{"formula": "[Sc(C4H5O6)(H2O)6]²⁺ in aqueous solution", "case": "dodecahedral, singlet, ligand bound by 1 alcohol OH and 1 carboxyl O, protonated at alcohol O, carboxyl O and coordinated alcohol O; ligand, in any protonation state: L-tartrate", "xc": "B3LYP-D4/C-PCM with 12 explicit outer waters", "mean bond length from Sc to the ligand's alcohol OH [Å]": 2.185, "mean bond length from Sc to the ligand's carboxyl O [Å]": 2.232, "mean bond length from Sc to water [Å]": 2.266, "number of hydrogen bonds donated to the outer waters": 11, "number of hydrogen bonds accepted from the outer waters": 5}